First-principles data

* ZrSi$_{2}$O$_{6}$ in No. 15: MACE-MPA-0 (machine-learned potential) Voigt–Reuss–Hill shear modulus 51.12 GPa, Young's modulus E in the Hill approximation 128.6 GPa, Poisson's ratio (Hill) 0.258, longitudinal sound velocity v$_{l}$ (polycrystalline) 6.821 km/s, transverse elastic wave velocity in the polycrystal 3.894 km/s, Θ$_{D}$ (elastic) 543.5 K